DFT results

Q: What does DFT (r2SCAN) give for SnVTi [P6_3/mcm, #193]?
A: The B0 is 97 GPa.